Within DD-PBE0, NaHCl2 (Pnnm) (+4.5% uniaxial strain along [010], other dimensions held) is found to have a calculated smallest valence-to-conduction band gap at the same k-point of 8.741 eV.
Within PBEsol, orthorhombic Y2VCo2 (Immm) is found to have a calculated VBM–CBM gap of 0.00 eV.
Within r2SCAN0, palmierite-type Ba3Nb2O8 is found to have a calculated smallest valence-to-conduction band gap at the same k-point of 7.341 eV.
rhombohedral NiAgSn6 (R-3) was studied in r2SCAN, where its cell parameter a equals 6.446 Å, its c-axis lattice parameter equals 16.13 Å, its ρ equals 7.544 g/cm^3 and its mean nearest-neighbor separation equals 2.572 Å.